{"formula": "Ca4SbBr5", "sg": "Immm", "xc": "r2SCAN+rVV10", "ΔE_f [eV/atom]": -2.01}
{"formula": "NaCuTiS3", "sg": "Pnma", "xc": "an independent-particle absorption spectrum (r2SCAN, shifted to HSE06's gap)", "photon energy at α = 1 × 10⁴ cm⁻¹ [eV]": 1.11, "high-frequency dielectric constant ε_∞ in the independent-particle approximation": 8.82, "static birefringence Δn (IPA)": 0.602, "long-wavelength refractive index (IPA)": 2.97, "difference in optical absorption threshold between polarizations [eV]": 0.58, "calculated absorption onset offset E_onset − E_g [eV]": 0.16}